First-principles data

vacuum-separated HfO2 (101) slab containing 8 cation planes and constructed from the non-centrosymmetric orthorhombic structure (space group Pca2_1), polar axis along c, clean surfaces by HSE06 on r2SCAN+rVV10 geometries (remark: not checked against measurements; it may have no barrier to the lower form; only metastable; the k-mesh can miss a band edge) → IP of the P+ surface 4.70 eV, ionization energy of the negative polar surface 7.47 eV, electron affinity (positive polarization face) 1.66 eV, electron affinity of the negative polar surface 4.43 eV, computed bandgap (counting any surface states) 3.04 eV